Simulation summary

trigonal MoWSe3Te (#156) / optB86b-vdW / calculated minimum vertical band gap 0.801 eV
Sc2GaAl3N6 (P3m1) / r2SCAN+rVV10 / electron band mass 0.53 mₑ